DFT results

Formula	Space group	System	Theory	Result
Zn4TeSeS2	Cm, no. 8	superlattice with 1/1 periodicity	LDA	formation energy from the elements -0.70 eV/atom
ZrSSe	-	nanosheet, 2L, θ = 180°, S atop Zr	LDA	theoretical Eg^dir 1.036 eV